At the HSE06 on r²SCAN+rVV10 geometries level, O-deficient, Be-doped monoclinic HfO2 (P21/c), 3.12% of cation sites holding Be and 1.56% of O sites empty for charge neutrality (clamped to the polar phase's (111) plane at +2% biaxial strain, in its own lowest orientation, one quasi-random Hf31BeO63 cell) (remark: not checked against measurements) shows a top of the occupied states relative to that of the polar orthorhombic Pca2_1 film, anion-aligned of -0.10 eV and a conduction-band offset relative to the polar Pca21 film (anion-aligned) of -0.49 eV. At the HSE06 on r²SCAN+rVV10 geometries level, the polar Pca2₁ phase of HfO2 with 6.25 cat.% In and compensating vacancies on 1.56% of O sites (clamped to the polar phase's (111) plane at +2% biaxial strain, in its own lowest orientation, one quasi-random Hf30In2O63 cell) (remark: not checked against measurements) shows a top of the occupied states relative to that of the polar orthorhombic Pca2_1 film, anion-aligned of 0.00 eV and a conduction-band offset relative to the polar Pca21 film (anion-aligned) of 0.00 eV. At the HSE06 on r²SCAN+rVV10 geometries level, Ga:ZrO2 in the antipolar Pbca phase, 6.25 cation% Ga, with compensating V_O on 1.56% of O sites (clamped to the polar phase's (001) plane at -1% biaxial strain, in its own lowest orientation, one quasi-random Zr30Ga2O63 cell) (remark: not checked against measurements) shows a top of the occupied states relative to that of the polar orthorhombic Pca2_1 film, anion-aligned of -0.06 eV and a conduction-band offset relative to the polar Pca21 film (anion-aligned) of 0.00 eV. At the HSE06 on r²SCAN+rVV10 geometries level, the polar Pca2₁ phase of Hf0.5Zr0.5O2 with 6.25 cat.% Ba and compensating vacancies on 3.12% of O sites (clamped to the polar phase's (001) plane at -2% biaxial strain, in its own lowest orientation, one quasi-random Hf15Zr15Ba2O62 cell) (remark: not checked against measurements) shows a top of the occupied states relative to that of the polar orthorhombic Pca2_1 film, anion-aligned of -0.08 eV and a conduction-band offset relative to the polar Pca21 film (anion-aligned) of -0.09 eV.